compound	system	functional	vacuum-referenced highest occupied level of the unreacted slab [eV]	lowest unoccupied orbital energy of the unreacted slab on the vacuum scale [eV]	change in the supercell dipole moment along the outward surface normal from the pre-reaction surface to the TS [e Å]
α-cristobalite SiO2(101) with 4.9 single silanols per nm²	reaction O-H* + SnMe(NMe2)3 → O-Sn(NMe2)3* + CH4 (first ligand exchange), 1.63 nm² cell	r2SCAN+rVV10	-8.31	-1.60	0.80